MgCN2 [R-3m], +1% biaxial strain in the (11-20) plane / mBEEF / ΔE vs. the undeformed cell: 1.399 meV atom⁻¹ / average in-plane stress (tensile positive): 2.935 GPa
hexagonal diamond Si, +4.5% shear strain between [1-100] and [0001] / PET-MAD-S 1.6 (machine-learned potential) / ΔE vs. the undeformed cell: 5.917 meV atom⁻¹ / shear stress: 2.128 GPa
Pd5Mg [Cmmm], +2.4% biaxial strain in the (001) plane, other dimensions held / EAM (force field) / ΔE vs. the undeformed cell: 15.21 meV atom⁻¹ / average in-plane stress (tensile positive): 6.014 GPa
Al2In3N2P3 [R3m], -1.2% uniaxial strain along [1-100] / DFT (PBEsol) / ΔE vs. the undeformed cell: 1.008 meV atom⁻¹ / axial stress under uniaxial loading (tensile positive): -1.388 GPa
In2Ga2AsP2Sb [P2], +2% biaxial strain in the (100) plane, other dimensions held / MACE-MPA-0 (machine-learned potential) / ΔE vs. the undeformed cell: 8.221 meV atom⁻¹ / average in-plane stress (tensile positive): 2.379 GPa
Hg2Cd3MgS6 [P3m1], +1.6% uniaxial strain along [11-20] / DFT (PBEsol) / ΔE vs. the undeformed cell: 0.927 meV atom⁻¹ / axial stress under uniaxial loading (tensile positive): 0.759 GPa
B3As2Sb [I-4m2], -1% biaxial strain in the (001) plane / DFT (PBEsol) / ΔE vs. the undeformed cell: 2.599 meV atom⁻¹ / average in-plane stress (tensile positive): -2.832 GPa
HfCdN2 [R-3m], -1.6% biaxial strain in the (0001) plane / DFT-LDA / ΔE vs. the undeformed cell: 9.621 meV atom⁻¹ / average in-plane stress (tensile positive): -7.756 GPa
TiAu4 [I4/m], +2.4% biaxial strain in the (110) plane, other dimensions held / EAM (force field) / ΔE vs. the undeformed cell: 18.09 meV atom⁻¹ / average in-plane stress (tensile positive): 6.493 GPa
ilmenite-type MgGeO3, -2% uniaxial strain along [0001] / mBEEF (remark: doubtful: the differences between the cells may be largely numerical noise or rounding) / ΔE vs. the undeformed cell: 3.273 meV atom⁻¹ / axial stress under uniaxial loading (tensile positive): -5.512 GPa
8H-ZnS [P63mc], -2.4% biaxial strain in the (10-10) plane / Stillinger-Weber (force field) / ΔE vs. the undeformed cell: 8.574 meV atom⁻¹ / average in-plane stress (tensile positive): -3.220 GPa
AlAgS2 [P3m1], -0.75% biaxial strain in the (11-20) plane / DFT-LDA / ΔE vs. the undeformed cell: 1.211 meV atom⁻¹ / average in-plane stress (tensile positive): -1.472 GPa
VTlCs2Se4 [I-42m], -2.25% uniaxial strain along [110] / MACE-MPA-0+D3(BJ) (machine-learned potential) / ΔE vs. the undeformed cell: 0.353 meV atom⁻¹ / axial stress under uniaxial loading (tensile positive): -0.142 GPa
TaBa2RbO5 [Immm], +1.6% biaxial strain in the (010) plane, other dimensions held / r2SCAN+D3(BJ) / ΔE vs. the undeformed cell: 6.813 meV atom⁻¹ / average in-plane stress (tensile positive): 3.721 GPa
2H-AlCuO2 [P6_3/mmc], -0.8% biaxial strain in the (10-10) plane / rigid-ion Morse (force field) / ΔE vs. the undeformed cell: 2.182 meV atom⁻¹ / average in-plane stress (tensile positive): -4.569 GPa
Ti2Ru3Al [P4/mmm], +3.6% biaxial strain in the (001) plane / SevenNet-l3i5 (machine-learned potential) / ΔE vs. the undeformed cell: 42.62 meV atom⁻¹ / average in-plane stress (tensile positive): 12.53 GPa
WSTe [R3m], +2% biaxial strain in the (0001) plane / rVV10 / ΔE vs. the undeformed cell: 10.28 meV atom⁻¹ / average in-plane stress (tensile positive): 3.564 GPa
Ga2Cu2SeTe3 [C2], -1.2% biaxial strain in the (001) plane / r2SCAN+SOC / ΔE vs. the undeformed cell: 2.279 meV atom⁻¹ / average in-plane stress (tensile positive): -1.181 GPa
CuCsS [Cmcm], +1.2% uniaxial strain along [010] / r2SCAN meta-GGA / ΔE vs. the undeformed cell: 0.369 meV atom⁻¹ / axial stress under uniaxial loading (tensile positive): 0.289 GPa
tetragonal PdO [P4_2/mmc], +1% uniaxial strain along [001] / DFT (PBEsol) / ΔE vs. the undeformed cell: 0.600 meV atom⁻¹ / axial stress under uniaxial loading (tensile positive): 1.611 GPa
PtRbO6Cl [P312], +1% uniaxial strain along [0001], other dimensions held / DFT (PBEsol) / ΔE vs. the undeformed cell: 0.286 meV atom⁻¹ / axial stress under uniaxial loading (tensile positive): 0.623 GPa
L12-ordered CuAu3, -2% biaxial strain in the (110) plane / DFT-LDA / ΔE vs. the undeformed cell: 6.993 meV atom⁻¹ / average in-plane stress (tensile positive): -3.596 GPa
Rh9V2Hf [P-3m1], +1.6% biaxial strain in the (0001) plane, other dimensions held / MACE-MPA-0 (machine-learned potential) / ΔE vs. the undeformed cell: 12.73 meV atom⁻¹ / average in-plane stress (tensile positive): 8.433 GPa
LuSbI6 [C2], +2% biaxial strain in the (001) plane / SevenNet-0+D3(BJ) (machine-learned potential) / ΔE vs. the undeformed cell: 2.533 meV atom⁻¹ / average in-plane stress (tensile positive): 0.481 GPa